Within r2SCAN meta-GGA, SiPF7 (space group P2_13, #198) is found to have a theoretical minimum direct band gap of 6.61 eV. NaAg3Ti2Se6 (space group P31m, #157) was studied in HSE06 hybrid DFT, where its theoretical minimum direct band gap equals 1.28 eV. Within r²SCANh, ordered Hg0.5Zn0.5S (space group I-42d, #122) is found to have a theoretical minimum direct band gap of 1.58 eV, a theoretical band gap including spin-orbit coupling of 1.57 eV, a calculated density of 6.11 g cm⁻³ and an E_hull (compound itself excluded from the hull) of 19 meV/atom. Within HSE06 hybrid DFT, AlSbO3 (space group R-3) is found to have a theoretical minimum direct band gap of 4.94 eV and a theoretical band gap including spin-orbit coupling of 4.12 eV. Within HSE06 hybrid DFT, lepidocrocite-type vanadium oxyhydroxide (space group Cmc2_1, #36) is found to have a theoretical minimum direct band gap of 3.21 eV. yttrium borate (space group R-3c, #167) was studied in HSE06 hybrid DFT, where its theoretical minimum direct band gap equals 7.05 eV. Hg3TeO6 (space group Ia-3d, #230) was studied in HSE06 hybrid DFT, where its theoretical minimum direct band gap equals 2.14 eV. Pr2NpO4Se (space group R-3m, #166) was studied in r²SCAN+U (remark: 4f levels left out), where its theoretical minimum direct band gap equals 1.88 eV.